crystal	symmetry	functional	result	expt.
Sr3CeS7	Imm2	HSE06	calculated band gap 1.97 eV	-
Mg<sub>2</sub>ZrBr<sub>6</sub>	P2<sub>1</sub>/m	HSE06	calculated min. direct gap 0.98 eV	-
Tl2MnPdF6	I4/mmm	r²SCAN+U	D<sub>calc</sub> 6.98 g cm⁻³; energy relative to the most stable decomposition products 63 meV atom⁻¹	-
CoNi2Be5	P4/mmm	PBE, from the elastic constants	polycrystalline longitudinal sound velocity 7.75 km s⁻¹; v<sub>t</sub> (polycrystal) 4.59 km s⁻¹; elastic Debye temperature 731 K	-
LiSr<sub>6</sub>Lu<sub>17</sub>O<sub>32</sub>	Pm	HSE06	formation enthalpy -3.41 eV atom⁻¹	-
CsMo<sub>3</sub>Te<sub>6</sub>	P-1	r2SCAN	D<sub>calc</sub> 5.90 g cm⁻³; energy relative to the most stable decomposition products 8 meV atom⁻¹; cohesive energy E<sub>c</sub> 3.59 eV atom⁻¹; DOS(E<sub>F</sub>) 0.11 per eV per atom	-
L21 Rh<sub>2</sub>MnSb	-	r2SCAN	D<sub>calc</sub> 10.25 g cm⁻³; cohesive energy E<sub>c</sub> 4.63 eV atom⁻¹; DOS(E<sub>F</sub>) 0.61 per eV per atom	-
Zr<sub>2</sub>WRe<sub>3</sub>	P6<sub>3</sub>/mmc	PBE	K<sub>0</sub> 242 GPa	-
LuHfN	P3m1	r2SCAN	highest magnetic moment on any atom 0.09 Bohr magnetons; magnetic polarization J 0.06 T; magnitude of the spin polarization at the Fermi level 57 %; energy advantage of parallel spin alignment over the best alternative arrangement 28 meV per magnetic atom	-
LiSiN	P6<sub>3</sub>mc	AFQMC on cohesion (against r²SCAN+rVV10)	AFQMC correction to the cohesive energy -0.04 eV atom⁻¹	-
Li<sub>5</sub>Ti<sub>3</sub>O<sub>8</sub>	F222	r²SCAN+U	volume per atom 8.9 Å^3/atom	-
Sn<sub>2</sub>P<sub>2</sub>Se<sub>6</sub>	P2<sub>1</sub>/c	r²SCAN+rVV10	D<sub>calc</sub> 4.97 g cm⁻³; energy relative to the most stable decomposition products 12 meV atom⁻¹; cohesive energy E<sub>c</sub> 3.32 eV atom⁻¹	density 5.056 g/cm³ (single crystal, calculated from X-ray cell)
Ca2BN2(N3)	C2/m	HSE06	formation enthalpy -0.70 eV atom⁻¹	-
Cs<sub>3</sub>Au<sub>3</sub>P<sub>2</sub>	R-3m	r²SCAN+rVV10	total magnetic moment per atom 0.00 Bohr magnetons per atom	-
LiMgN	I-4	r2SCAN	D<sub>calc</sub> 2.43 g cm⁻³; energy relative to the most stable decomposition products 23 meV atom⁻¹; cohesive energy E<sub>c</sub> 3.45 eV atom⁻¹	LiMgN (antifluorite type): density 2.41 g/cm³
YCoAl	Cmcm	PBE	formation enthalpy -0.38 eV atom⁻¹	-